First-principles data

PBEsol on r²SCAN+rVV10 geometries gives a polar o-phase (Pca21) HfO₂ (011) film with 10 layers of metal ions and vacuum on both sides (polar axis along c, clean surfaces) (remark: not checked against measurements; it may have no barrier to the lower form; only metastable) a difference in vacuum energy level, positively poled face minus negatively poled face of -2.65 eV.